r²SCAN run on amorphous InGaZnO4 (cooled at 3 K/ps), O atom (bonded to 3 In and 1 Ga; 3.94 Å from the defect) at interstitial H (charge +1; as a hydroxyl; nearest metals Ga at 2.3 Å, In at 2.5 Å, In at 2.8 Å, In at 3.1 Å and Zn at 3.2 Å) (remark: such values missed their lab check; a learned potential made the glass) finished: ¹⁷O QCC (C_Q) = 2.85 MHz, EFG asymmetry parameter η = 0.48
HSE06 ΔSCF on r2SCAN+rVV10 geometries run on (101)-oriented α-cristobalite SiO₂ with a single-silanol surface concentration of 4.9 × 10¹⁴ cm⁻², surface O atom (bonded to Si, and to Ga of the adsorbate; 0.4 Å below the adsorbate-free surface's top heavy atom) beside the adsorbed product of the step Ga-O-H* + HfCl4 → Ga-O-HfCl3* + HCl (earlier: GaMe3 binds at O-H and loses Me as CH4, then H2O replaces the grafted group's Me with OH, releasing CH4 (twice)), adsorbed at an areal density of 0.61/nm² (remark: its lab check passed, but had no case like this; the product may have lower forms) finished: binding energy Eb of the oxygen 1s level with respect to the vacuum level of the surface without adsorbates (calibrated to one measured line) = 536.89 eV, oxygen 1s core-electron binding energy shift (ΔCEBE) from the same level in the substrate = -1.06 eV